DFT results

| formula | symmetry | system | theory | remark | mean atomic volume [Å³/atom] |
|---|---|---|---|---|---|
| Zr₂Ti₂GeSi | P4mm, no. 99 | - | PET-OMat-S (machine-learned potential) | - | 18.0 |
| CsLiTeCl₆ | P312, no. 149 | - | PET-MAD-S 1.6 (machine-learned potential) | - | 33.3 |
| In₂Al₃P₅ | I-4m2, no. 119 | under an applied pressure of 2 GPa | GFN1-xTB (tight binding) | - | 22.8 |
| Cr2Tl | I4/mmm | - | LDA | - | 14.3 |
| Y₃ZnNiCuAl₃ | P-6, no. 174 | - | MS0 | doubtful: it relaxed to a cell whose proportions differ from the given one's by over 8% | 19.1 |
| YAgS₂ | C2, no. 5 | - | GGA-PBEsol | - | 21.2 |
| Ga₄P₂AsSb | P3m1, no. 156 | - | r²SCAN | - | 22.9 |
| Pt₅Al₃ | Cmmm, no. 65 | - | EAM (force field) | doubtful: it relaxed to a cell whose proportions differ from the given one's by over 8% | 15.1 |